HISS run on near-interface oxygen vacancy in a-HfO2/a-In2O3, 2.4 Å into the amorphous In2O3 from interface 1, total charge +1, reaction: H in the O vacancy → the vacancy + H on a nearby anion (remark: one path at one site in one model; an end point may not be fully relaxed; may include a change elsewhere in the stack; not checked against measurements) finished: forward energy barrier = 1.57 eV
r2SCAN run on regular Si-O bond near the interface of nitrided SiO2 on Si(001), 0.9 Å into the amorphous SiO2 from interface 1, total charge 0, reaction: among the atoms of Si-O + H2, a step that breaks H-H and forms Si-H and O-H (remark: one path at one site in one model; a more direct path may be much lower; a higher saddle may be missing; not checked against measurements) finished: forward energy barrier = 2.93 eV, reverse activation energy = 0.59 eV